Computed values

Task: estimate the GGA-PBE result for tetragonal ScGaAl$_2$N$_4$ (P4mm, no. 99) (remark: without LO-TO splitting).
Answer: highest-frequency Γ mode without LO–TO splitting 731 cm⁻¹

Q: What does PET-OMAD-S (machine-learned potential) give for AlIn2P2As (I-4m2)?
A: The B$_0$ is 66 GPa.

Q: What does EAM (force field) give for hexagonal PdFe (P$\bar{6}$m2, no. 187)?
A: The volume per atom is 13.3 Å^3/atom.

Q: What does GGA-PBEsol give for monoclinic CdMnTe$_2$ (Cm, no. 8) (uniaxial [010] strain of -1.5%) (remark: doubtful)?
A: The hole effective mass m$_h$* harmonically averaged over directions is 0.334 m₀.

Q: What does GGA-PBEsol give for BeZnSeTe (P3m1) (-3% biaxial strain in the (0001) plane)?
A: The hole effective mass m$_h$* harmonically averaged over directions is 0.281 m₀, the ΔE vs. the undeformed cell is 17.28 meV per atom and the half-trace of the in-plane stress tensor (compression negative) is -4.133 GPa.

Q: What does GGA-PBE give for RbCl (Pm-3m) (+1% biaxial strain in the (111) plane)?
A: The total (electronic + ionic) dielectric constant is 9.7.
As measured, unstrained RbCl (NaCl structure, Fm-3m) has a static permittivity of 4.9 (300 K, 500 Hz to 20 MHz).

Q: What does GGA-PBEsol give for cubic BaFeO$_3$ (Pm$\bar{3}$m, no. 221) (ferromagnetic)?
A: The DOS within ~0.4 eV of E$_F$ is 0.262 states/eV per atom, the degree of spin polarisation around E$_F$ is -22.77 % and the maximum local spin moment is 2.859 Bohr magnetons.

Q: What does r²SCAN give for Al4GaInAs6 (No. 21) (biaxial ε_∥ = -1.2%, (001) plane)?
A: The distance from indium to the furthest atom in its first coordination sphere is 2.599 Å and the out-of-plane strain ε$_⊥$ for the (001) orientation is 1.134 %.